Simulation summary

BaAgTeCl in P4/nmm was studied in r2SCAN+rVV10, where its electric field gradient V$_{zz}$ at Te equals -3.56 ×10²¹ V/m², its (V$_{xx}$ − V$_{yy}$)/V$_{zz}$ at the Te site equals 0.00, its electric field gradient V$_{zz}$ at Cl equals 3.39 ×10²¹ V/m², its (V$_{xx}$ − V$_{yy}$)/V$_{zz}$ at the Cl site equals 0.00, its Cl quadrupolar coupling constant C$_Q$ (absolute value) equals 6.71 MHz and its highest nuclear quadrupole resonance frequency of chlorine equals 3.35 MHz.

Within r2SCAN+U, monoclinic FeBiCaO$_5$ in P2$_1$/c is found to have an electric field gradient V$_{zz}$ at Ca of 4.14 ×10²¹ V/m², a (V$_{xx}$ − V$_{yy}$)/V$_{zz}$ at the Ca site of 0.87, a Ca quadrupolar coupling constant C$_Q$ (absolute value) of 4.09 MHz, a highest nuclear quadrupole resonance frequency of calcium of 0.805 MHz, an electric field gradient V$_{zz}$ at Bi of 22.1 ×10²¹ V/m² and a (V$_{xx}$ − V$_{yy}$)/V$_{zz}$ at the Bi site of 0.67.